- WMo3 (Fm-3m), at 5 GPa: vdW-DF2 bulk modulus 258 GPa
- KMgAsO4 (I-4): DFT (PBEsol) bulk modulus 42 GPa
- HgZnSn2Sb4 (Aem2, #39): MACE-MPA-0 (machine-learned potential) bulk modulus 40 GPa
- NiAg2Sn4 (C2/m): PET-OMat-S (machine-learned potential) bulk modulus 66 GPa
- InGa5B2Sb8 (R3m, #160): PET-OMat-S (machine-learned potential) bulk modulus 50 GPa
- HfCrN (P4/nmm): HSE06 hybrid DFT bulk modulus 270 GPa
- BaSrSe2O8 (P-3m1, #164): r2SCAN meta-GGA bulk modulus 49 GPa
- TaW6Mo (P4/mmm, #123): EAM (force field) bulk modulus 287 GPa
- MgZr3C (Pm-3m): DFT (PBEsol) bulk modulus 127 GPa
- TlUF6 (R-3, #148): HISS (remark: doubtful) bulk modulus 9 GPa
- Cu2Ga2Sn (P-3m1, #164): HSE06 hybrid DFT bulk modulus 73 GPa
- IrRhGe4 (P4/mmm, #123): PET-OMat-S (machine-learned potential) bulk modulus 125 GPa
- Mg2SnSiN4 (Aem2): PET-OMat-S (machine-learned potential) bulk modulus 135 GPa
- Ag3Cu5 (Cm, #8): PET-MAD-S 1.6 (machine-learned potential) bulk modulus 117 GPa
- Nb2In (I4/mmm): r2SCAN meta-GGA bulk modulus 141 GPa
- GdCr4C4 (I4/m, #87): SevenNet-0 (machine-learned potential) bulk modulus 159 GPa
- NpN (neptunium mononitride) (P63/mmc, #194): DFT (PBEsol) bulk modulus 158 GPa
- Sc4IrCu3 (I4/mmm, #139), ordering with I4/mmm symmetry, 50% of pairs unlike: DFT (PBEsol) bulk modulus 115 GPa
- Cu3NbTe4 (I-42m): r2SCAN meta-GGA bulk modulus 58 GPa
- Cu9Cd2Ge (P4/mmm, #123): MACE-MPA-0 (machine-learned potential) bulk modulus 113 GPa
- Sn5Si10C (P3m1): MACE-MPA-0 (machine-learned potential) bulk modulus 64 GPa
- CrNi2Ga (P4/mmm, #123): MACE-MPA-0 (machine-learned potential) bulk modulus 148 GPa
- YSc2Si4 (Immm, #71): DFT (PBEsol) bulk modulus 106 GPa
- Hf3Fe (Pnma, #62): MACE-MPA-0 (machine-learned potential) bulk modulus 109 GPa
- TaCoNiAl5 (Pmm2, #25), lattice fixed to that of TaNbNiAl5: DFT (PBEsol) bulk modulus 97 GPa
- Cd3Hg2ZnSe6 (P3m1, #156): r2SCAN meta-GGA bulk modulus 52 GPa
- Hf2MnRh (P4/mmm, #123): DFT (PBEsol) bulk modulus 194 GPa
- FeIn3 (P42/mnm, #136), lattice fixed to that of RuIn3: SevenNet-0 (machine-learned potential) bulk modulus 30 GPa
- PdCl2 (palladium dichloride) (Pa-3, #205): DFT (PBEsol) (remark: doubtful: the cell is unstable against strain in DFT) bulk modulus 86 GPa
- Ti6CoGa2 (P-62m): MACE-MPA-0 (machine-learned potential) bulk modulus 111 GPa
- Y2P (P4/nmm, #129): DFT (PBEsol) bulk modulus 79 GPa
- CsZn2I5 (C2): HSE12+SOC bulk modulus 6 GPa